1. WRuCu2Al6 (space group C2), Au substituting for Cu (14-fold site), 1 in 6: r²SCAN substitution energy E_sub -0.39 eV
2. Lu4CO3 (space group Pm-3m): r²SCAN cell volume per atom 13.2 Å³ per atom